{"compound": "MoV3O8", "space_group": "C2/m", "system": "+1.5% biaxial strain in the (001) plane", "method": "r2SCAN", "lattice constant a [Å]": 9.357, "lattice constant b [Å]": 5.855, "lattice constant c [Å]": 4.521, "density [g/cm³]": 5.052, "mean distance to the nearest neighbour [Å]": 1.937, "shortest distance from V to its first shell of neighbours [Å]": 1.929}
{"compound": "YGaN2", "space_group": "R-3m", "method": "MACE-MPA-0 (machine-learned potential)", "elastic constant C11 [GPa]": 244.2, "elastic constant C12 [GPa]": 135.4, "elastic constant C13 [GPa]": 78.01, "elastic constant C33 [GPa]": 275.2, "elastic constant C44 [GPa]": 48.46}
{"compound": "CaO₂", "space_group": "#139", "method": "PBEsol", "density [g/cm³]": 3.349, "mean distance to the nearest neighbour [Å]": 1.805, "lattice constant a [Å]": 3.255, "lattice constant c [Å]": 6.744, "mean distance from the Ca site to its 10 nearest neighbours [Å]": 2.461, "measured": "density 3.23 g/cm³, a = 3.54, c = 5.91 Å (C11)"}
{"compound": "RuRhNiAl", "space_group": "F-43m", "method": "r2SCAN", "density of states within about 0.2 eV of the Fermi level [states/eV per atom]": 0.509, "mean Fermi velocity [10⁵ m/s]": 4.001, "spin polarisation near the Fermi level [%]": 38.49, "largest spin moment on one atom [μB]": 1.089}